DFT results

When Pb2BiVO6 (P4/mmm) (at 12 GPa) is calculated with r²SCAN (remark: not the ground state), the magnetic moment is 0.1 μB per atom.